Task: estimate the DFT-PBEsol result for the band of the C-H stretch of CH3 bonded to N (the highest in wavenumber of 3 such; 3 modes per cell) at the reacting site after the step Ti(NMe2)4 → Ti(NMe2)3* + NMe2* on Ru(0001) + 1/4 ML O (hcp hollows, 2×2) (supercell cross-section 1.0 nm²) (remark: such values missed their lab check in r2SCAN+rVV10; the product may have lower forms).
Answer: intensity-weighted mean harmonic frequency 2917 1/cm

Task: estimate the rev-vdW-DF2 with HSE06 band edges result for Y on Pb's site in rock-salt PbSe (Fm-3m) (with the pure elements as reservoirs) (remark: not checked against measurements).
Answer: ΔH<sub>f</sub> (E<sub>F</sub> = E<sub>VBM</sub> + E<sub>g</sub>/2) -3.42 eV and defect charge state q (E<sub>F</sub> at midgap) 1 e